DFT results

crystal  symmetry  functional  remark  magnetization M [μ_B/atom]
lithium neodymium sulfide LiNdS2  No. 12  r²SCAN  4f moments left out  0.0
Cl2O4PaU  No. 11  r2SCAN+rVV10  the magnetic order is undecided  0.1
zinc nickel fluoride ZnNiF4  No. 65  r2SCAN+U  -  0.0
strontium calcium lanthanum iodide SrCaLaI7  No. 12  r2SCAN+rVV10  -  0.0